First-principles data

When CrP2S7 (space group C2) is calculated with r2SCAN+rVV10, the mean on-site force constant Φ_ii of Cr is 163 N/m, the mean on-site force constant Φ_ii of P is 319 N/m and the mean on-site force constant Φ_ii of S is 152 N/m.
We ran r²SCAN on triclinic Ca2Se3O8 (space group P-1) and found that its √⟨u²⟩ per Cartesian component for Ca at 0 K is 0.049 Å, its √⟨u²⟩ per Cartesian component for Se at 0 K is 0.042 Å and its √⟨u²⟩ per Cartesian component for O at 0 K is 0.065 Å.
We ran r²SCAN on tetragonal Fe5B3 (space group I4/mcm) and found that its √⟨u²⟩ per Cartesian component for Fe at 298 K is 0.057 Å and its √⟨u²⟩ per Cartesian component for B at 298 K is 0.068 Å.
We ran r2SCAN+U on trigonal FeMgTeO6 (space group P312) and found that its √⟨u²⟩ per Cartesian component for Mg at 0 K is 0.056 Å, its √⟨u²⟩ per Cartesian component for Fe at 0 K is 0.037 Å, its √⟨u²⟩ per Cartesian component for Te at 0 K is 0.030 Å and its √⟨u²⟩ per Cartesian component for O at 0 K is 0.054 Å.
When electron transport in monoclinic BiNa3O4 (space group P2/c) is calculated with HSE06 + spin-orbit coupling, the Seebeck coefficient at 300 K and a carrier concentration of 1e+18 cm⁻³ is -383 μV K⁻¹, the Seebeck coefficient at 300 K and a carrier concentration of 1e+19 cm⁻³ is -195 μV K⁻¹ and the Seebeck coefficient at 300 K and a carrier concentration of 1e+20 cm⁻³ is -61 μV K⁻¹.
When orthorhombic PtSiS (space group Pca21) is calculated with r²SCAN (remark: signs depend on the cell's orientation), the ionic contribution to the Pockels coefficient r23 is 0.44 pm/V, the ionic contribution to the Pockels coefficient r33 is -0.60 pm/V, the ionic contribution to the Pockels coefficient r13 is 0.19 pm/V, the ionic contribution to the Pockels coefficient r42 is -0.05 pm/V and the ionic contribution to the Pockels coefficient r51 is 0.04 pm/V.
We ran r²SCAN on Na3RhH6 (space group Pnma) and found that its Froehlich coupling parameter of the electron polaron is 2.92, its electron polaron stabilization energy is 135 meV, its electron polaron effective mass is 1.2 m_e and its average ħω_LO is 44 meV.
When triclinic In2ZnTeSe3 (space group P1) is calculated with r2SCAN+rVV10 and r2SCAN, the strongest infrared line wavenumber is 195 1/cm, the integrated molar absorption coefficient of the strongest IR band is 212 km/mol, the total intensity of the IR-active modes is 1184 km/mol and the highest polar LO phonon frequency is 231 1/cm.
When electron transport in monoclinic AsP3 (space group Cm) is calculated with r2SCAN + spin-orbit coupling (remark: The undoped crystal's own electrons and holes change the coefficient by 10 μV/K or more up to 10¹⁸ per cm³ at 300 K, up to 10²⁰ at 600 K and up to 10²⁰ at 900 K, and the second set's often at heavier doping and lower temperature too. Those values hang on the gap, and on giving electrons and holes the same relaxation time. r2SCAN usually makes a gap too narrow. HSE06 gives these bands a gap of 0.55 eV), the Seebeck coefficient at 600 K and a carrier concentration of 1e+18 cm⁻³ is -123 μV K⁻¹, the Seebeck coefficient at 600 K and a carrier concentration of 1e+19 cm⁻³ is -177 μV K⁻¹, the Seebeck coefficient at 600 K and a carrier concentration of 1e+20 cm⁻³ is -216 μV K⁻¹ and the Seebeck coefficient at 600 K and a carrier concentration of 1e+21 cm⁻³ is -81 μV K⁻¹.
When 211 MAX phase AlCr2C is calculated with r²SCAN, the slope of ω(P) for the highest-energy phonon is 3.8 cm-1/GPa, the −d ln ω_max/d ln V is 0.94, the lowest mode Grüneisen constant from 50 cm-1 upwards is 0.94 and the incompressibility is 164 GPa. Measurements on AlCr2C (P63/mmc) find a bulk modulus of 138 GPa (sound velocities).
When beta-FeSO4 (at 600 K) is calculated with r2SCAN+U, the frequency at 50% cumulative lattice thermal conductivity for 100 nm grains is 74 1/cm and the frequency at 90% cumulative lattice thermal conductivity for 100 nm grains is 253 1/cm.
We ran r²SCAN on triclinic CaAsP2 (space group P-1) and found that its √⟨u²⟩ per Cartesian component for Ca at 298 K is 0.107 Å, its √⟨u²⟩ per Cartesian component for As at 298 K is 0.095 Å and its √⟨u²⟩ per Cartesian component for P at 298 K is 0.093 Å.